DFT results

| Crystal | Symmetry | Case | Functional | Mean transverse strain [%] |
|---|---|---|---|---|
| tetragonal Cd₂SeTe | P4̄m2, #115 | -2.25% [001] uniaxial strain | DFT (r2SCAN) | 0.924 |
| tetragonal Zn₄MgSSe₄ | I4̄m2, #119 | +1% [001] uniaxial strain | hybrid DFT (HSE06) | -0.370 |
| trigonal Zn₂Mg₂S₃Se | P3m1, #156 | -1% [112̄0] uniaxial strain | DFT (r2SCAN) | 0.312 |
| rhombohedral LaKS₂ | R3̄m, #166 | -1.5% [11̄00] uniaxial strain | DFT (r2SCAN) | 0.421 |
| trigonal SnSiC | P3̄m1, #164 | -3% [11̄00] uniaxial strain | DFT (r2SCAN) | 0.542 |
| InGaAlN3 | P3m1 | +1% uniaxial strain along [0001] | DFT (r2SCAN) | -0.203 |
| wurtzite InSb | P6₃mc, #186 | +0.75% [0001] uniaxial strain | DFT (r2SCAN) | -0.134 |
| D022 Ni₃Nb | - | +1% [110] uniaxial strain | DFT (r2SCAN) | -0.303 |
| NiSiO3 | R-3 | -2.25% uniaxial strain along [0001] | hybrid DFT (HSE06) | 0.465 |
| tetragonal Au₂RhSc | P4/mmm, #123 | +3% [110] uniaxial strain | DFT (r2SCAN) | -1.075 |
| wurtzite CdSe | P63mc | -1.5% uniaxial strain along [11-20] | DFT (r2SCAN) | 0.536 |
| 2H-AlCuO₂ | P6₃/mmc, #194 | -4.5% [11̄00] uniaxial strain | DFT (r2SCAN) | 0.850 |